ωB97X-D3(BJ) predicts that gaseous SiO(OH) (name: hydroxooxosilicon) has a shortest distance from the central silicon atom to a ligand oxygen atom of 1.525 angstrom, a longest Si–O distance from the central atom to a ligand of 1.631 angstrom and an angle between two Si–O bonds of 127 deg.
DFT-r2SCAN predicts that SiO₂ (P3₁21) (low-quartz structure, equal triaxial tension, σ_1 = σ_2 = σ_3) (remark: the structure may change to another form before the highest stress) has a shortest Si–O bond length at peak stress among bonds present in the unstrained crystal of 1.8 angstrom and a largest separation of initially neighbouring silicon and oxygen atoms at the highest stress reached of 1.83 angstrom.
ωB97X-D3(BJ) gives gaseous Si(OH)2(OEt)2⁺ (doublet, cation of: diethoxydihydroxysilane) a shortest distance from the central silicon atom to a ligand oxygen atom of 1.588 angstrom, a longest Si–O distance from the central atom to a ligand of 1.776 angstrom, a narrowest O–Si–O angle of 99 deg and a maximum bond angle θ(O-Si-O) of 119 deg.